Calculated properties

CH3CH(CH3)NH2 adsorbed on Rh(111) by r2SCAN+rVV10//rev-vdW-DF2 (remark: the same calculation in rev-vdW-DF2 missed its lab check; the slab's lower magnetic state isn't used) -> adsorption energy (negative if bound) -1.63 eV, formation energy (against CH4(g), NH3(g) and H2(g)) 0.71 eV
Cl/Si(100)-(2×1) at one Cl per dimer atom, reaction Mo(CO)6 → Mo(CO)5* + CO, 1.18 nm² cell by HSE06-D3(BJ)//r2SCAN+rVV10 (remark: r2SCAN+rVV10 missed its lab check on barriers) -> activation barrier (from the adsorbed state) 1.50 eV, transition-state energy (relative to the separated reactants) 1.12 eV
atomic O adsorbed on β-Si3N4(0001) with 6.0 Si-H and 6.0 NH per nm², coverage 0.67 per nm² by r2SCAN+rVV10 (remark: at best metastable, as a reacted form is lower in r2SCAN+rVV10; a bond of the surface opens) -> shortest bond from adsorbate O to surface Si 1.66 Å, shortest bond from adsorbate O to surface N 1.46 Å
amorphous-like RuO₂ layer on Ru(0001) with 3.8 surface OH per nm² (modelling Ru's native oxide), MoCl5 adsorbed on a full inhibitor layer of (dimethylamino)trimethylsilane (bound by SiMe3(NMe2) + H* → SiC3H9* + C2H7N; 2.5 per nm²), less one molecule per cell,, 1.57 nm² cell by transition-state theory on rev-vdW-DF2//r2SCAN+rVV10 (remark: not checked against measurements; its electronic state is in doubt; one patch of a glass that a learned potential made; with estimated vibrations) -> Arrhenius activation energy of molecular desorption (400 °C) 1.48 eV, log10 of the rate constant of molecular desorption in s⁻¹ (250 °C) 4.7, log10 of the rate constant of molecular desorption in s⁻¹ (400 °C) 7.9, log10 of the rate constant of molecular desorption in s⁻¹ (550 °C) 9.9
α-PbO₂ form of TiO₂ co-doped on the Ti sublattice with 1 Ba and 2 Ta per 8 formula units, lowest arrangement found, stress-free, space group P1 by HSE06 on r2SCAN+rVV10 geometries (remark: not checked against measurements; the α-PbO2-type cell is partly reconstructed; the α-PbO2-type cell's phonons weren't tested) -> calculated band gap 4.5 eV
single ruthenium adatom on the (110) surface of tungsten with half a monolayer of oxygen ordered (2×1) in threefold hollow sites, including any reaction with the surface by PBEsol (remark: the same calculation in r2SCAN+rVV10 missed its lab check; it reacts with the surface, and a lower structure may well be missing) -> binding energy against the free atom (positive if bound) 6.02 eV
single Cu adatom on Cu(100) with a 3:1 Cu:Pd mixed surface layer by transition-state theory on PBEsol with r2SCAN+rVV10's prefactor (remark: not checked against measurements; the added element's arrangement is assumed) -> rate per path of hopping in the easiest direction (25 °C) 70 s⁻¹, rate per path of hopping in the easiest direction (100 °C) 10000 s⁻¹, rate per path of hopping in the easiest direction (250 °C) 2.9e+06 s⁻¹, rate per path of hopping in the easiest direction (400 °C) 6.6e+07 s⁻¹
splitting of a free NI₃ molecule into neutral NI₂ and I fragments by CCSD(T)//ωB97X-D3(BJ) (remark: not checked against measurements) -> bond dissociation energy at 0 K 0.97 eV
bare Co(0001), surface Co atom (bonded to H and 9 Co; level with the adsorbate-free surface's top heavy atom; one of 2 alike) beside reacted Si2H6 (split into H4Si2 (on Co) and 2 × H (on Co)), coverage 1.19 per nm² by PBEsol ΔSCF on r2SCAN+rVV10 geometries (remark: its lab check passed, but had no case like this; its calibration, in a metal, may not carry over; other products may be lower; about the mean of a spin-split line) -> core-level Co 2p3/2 binding energy (from the Fermi level, calibrated to one measured line) 778.18 eV
α-aluminium oxide, Cl-for-O substitution adjacent to an Al-site vacancy, charge +1, spin 1/2, about C1 symmetry, nucleus: Al with 6 O at 1.82 to 2.01 Å, 1.88 Å from the atom with the most spin by HSE06 (remark: the ground state is unsure; the isotropic part lacks core polarization) -> principal ²⁷Al hyperfine value (smallest in size) -12.0 MHz, principal ²⁷Al hyperfine value (middle in size) -16.8 MHz, principal ²⁷Al hyperfine value (largest in size) -16.9 MHz
capture of a free electron by vapor-phase ScCl₂(NCO) with dissociation to ScCl₂⁻ + NCO by ωB97M-V//ωB97X-D3(BJ) (remark: not checked against measurements) -> thermochemical threshold energy at 0 K 3.56 eV
C in Fd-3m, O on C's site, neutral, 2 unpaired electrons, 1e20 defects/cm³ by HSE06 (partly with r2SCAN force constants) + T-matrix and Boltzmann transport (remark: the same calculation in r2SCAN missed its lab check; leaves out scattering by the defect's spin or reorientation; from a small supercell, whose images affect the defect strongly) -> mean phonon-defect scattering rate from the mass change alone (4 THz) 0.0045 ns⁻¹, mean phonon-defect scattering rate from the mass change alone (6 THz) 0.025 ns⁻¹, mean phonon-defect scattering rate from the mass change alone (8 THz) 0.085 ns⁻¹, mean phonon-defect scattering rate from the mass change alone (12 THz) 0.60 ns⁻¹, mean phonon-defect scattering rate from the mass change alone (16 THz) 3.7 ns⁻¹, mean phonon-defect scattering rate from the mass change alone (24 THz) 10 ns⁻¹
gaseous InMe2(NH2)⁻, doublet, anion of: amidodimethylindium by ωB97X-D3(BJ) -> In-C distance (center to ligand) 2.221 Å, In-N distance 2.147 Å, C-In-C angle 112 degrees, C-In-N angle 106 degrees
reaction Ru(acac)2(CO)2* → Ru(acac)(CO)2* + acac* on Ru(0001), acac: acetylacetonate by optB88-vdW//rev-vdW-DF2 (remark: this method puts whole depositions too far uphill) -> reaction energy (each species adsorbed separately) -1.52 eV
zirconium trialuminide (Al₃Zr) in I4/mmm, site-exchange disorder, D023 structure, long-range order parameter 0.00, where 1 is ordered and 0 random by r2SCAN on PBEsol geometries (remark: the lattice partly rebuilt itself on relaxing; a cell changed shape, which a film might not allow) -> rough share of the projected density of states at the Fermi level (on Zr) 73 %, rough share of the projected density of states at the Fermi level (on Al) 27 %
In₂O₃ in the amorphous phase, O atom (bonded to 3 In; 2.94 Å from the defect) at an O vacancy (charge 0; the missing O was bonded to 4 In; nearest metals In at 2.0 Å, In at 2.0 Å, In at 2.4 Å, In at 2.7 Å and In at 4.0 Å) by r²SCAN (remark: not checked against measurements; a learned potential made the glass; it may ionize in a larger cell; with the core hole its sign may differ) -> initial-state O 1s binding-energy shift (relative to its element's mean in the defect-free film) -0.01 eV, initial-state O 1s binding-energy shift (relative to the same atom without the defect) 0.25 eV
SiO₂(101) surface (α-cristobalite) bearing 4.9 OH/nm² as single silanols, reaction O-MoCl4* + HCOOH → O-MoCl3(O2CH)* + HCl (co-reactant's ligand exchange; following O-H* + MoCl5 → O-MoCl4* + HCl; the grafted Mo is bonded to one O of the surface), 1.63 nm² cell by transition-state theory on r2SCAN+rVV10 (remark: this method missed its lab check on barriers; a lower path may exist) -> log10 of the rate constant of crossing the barrier in s⁻¹ (from the adsorbed state, 300 °C) 6.5, log10 of the rate constant of crossing the barrier in s⁻¹ (from the adsorbed state, 400 °C) 7.6
L12 scandium trialuminide by TASK (remark: not checked against measurements) -> ballistic conductance per area (across the (001) plane) 0.568 ×10¹⁵ S/m², ballistic conductance per area (across the (110) plane) 0.558 ×10¹⁵ S/m², ballistic conductance per area (across the (111) plane) 0.532 ×10¹⁵ S/m², ballistic conductance per area (mean over all planes) 0.556 ×10¹⁵ S/m²
monoclinic P21/c HfO₂ doped with 6.25% Si on the cation sites, stress-free, one quasi-random Hf30Si2O64 cell by r2SCAN+rVV10 (remark: not checked against measurements) -> mean optical permittivity 4.48
gaseous NbH3Cp2, 10 Pa in 100 Pa of N2 by unimolecular rate theory on ωB97M-V//PBE0-D3(BJ) (remark: this method missed its lab check on main-group rates; the fastest channel needs a change of spin, so may be far slower) -> log10 of an upper bound on the total one-step unimolecular decomposition rate in s⁻¹ (100 °C) 4.8, log10 of an upper bound on the total one-step unimolecular decomposition rate in s⁻¹ (200 °C) 6.1, log10 of an upper bound on the total one-step unimolecular decomposition rate in s⁻¹ (300 °C) 6.6, log10 of an upper bound on the total one-step unimolecular decomposition rate in s⁻¹ (400 °C) 6.7
elementary step RuH₂(ads) + H(ads) → RuH(ads) + H₂(ads) on CsCl-type RuSi(110) with Ru/Si termination by RPBE//rev-vdW-DF2 (remark: this method puts whole depositions too far uphill) -> reaction energy (each species adsorbed separately) 0.43 eV
decomposition HCO* → CO* + H* over Si-terminated IrSi(011), indexed with b < a < c by rev-vdW-DF2 (remark: not checked against measurements) -> reaction energy (each species adsorbed separately) -0.10 eV
the gas-phase dissociation AlCl2(NHMe)⁻ → AlCl2 + NHMe⁻ by ωB97M-V//ωB97X-D3(BJ) (remark: not checked against measurements) -> dissociation energy at 0 K 4.46 eV
the gas-phase reaction MoH2Cp2 + HOSiH2OSiH2OH → MoH(OSiH2OSiH2OH)Cp2 + H2, second reactant: a molecular model of a pair of neighbouring silanols; surface modeled: silica by transition-state theory with Eckart tunneling on r2SCAN-D4//ωB97X-D3(BJ) (remark: not checked against measurements; a proton relay through the neighboring OH wasn't searched, and can be far lower) -> log10 of the rate constant in cm³ molecule⁻¹ s⁻¹ (100 °C, high-pressure limit) -35.2, log10 of the rate constant in cm³ molecule⁻¹ s⁻¹ (200 °C, high-pressure limit) -31.1, log10 of the rate constant in cm³ molecule⁻¹ s⁻¹ (300 °C, high-pressure limit) -28.4, log10 of the rate constant in cm³ molecule⁻¹ s⁻¹ (400 °C, high-pressure limit) -26.5